DFT results

In4Al5GaAs8Bi2 in C2 by AK13 → orientationally averaged effective hole mass (harmonic average) 0.203 m₀
Al₄P₂BiAs in I4̄, #82 by rSCAN → orientationally averaged effective hole mass (harmonic average) 0.272 m₀, Al₂PBi–Al₂PAs mixing energy (I4̄2d endmembers as reference) 25.38 meV per atom
MgP2 in Pna21 by WC → orientationally averaged effective hole mass (harmonic average) 0.789 m₀
Cd3Hg2SeS4 in Imm2 by r2SCAN → orientationally averaged effective hole mass (harmonic average) 0.218 m₀, Cd₃Hg₂Se₅–Cd₃Hg₂S₅ mixing energy (Imm2 endmembers as reference) 8.481 meV per atom
BiCuBaSe₃ in P2₁/m, #11 by r2SCAN+SOC (remark: doubtful) → orientationally averaged effective hole mass (harmonic average) 1.363 m₀
RbKCs₂As₆ in Fmm2, #42 by HSE12 → orientationally averaged effective hole mass (harmonic average) 0.532 m₀
HgCd₄SeTe₄ in I4̄, #82 by r2SCAN → orientationally averaged effective hole mass (harmonic average) 0.173 m₀, G_Hill 14.31 GPa, E_Hill 38.61 GPa, single-crystal elastic constant C11 58.21 GPa, single-crystal elastic constant C12 32.62 GPa, single-crystal elastic constant C13 37.00 GPa
K4NiPdTe4 in C2/m by HSE12 → orientationally averaged effective hole mass (harmonic average) 0.465 m₀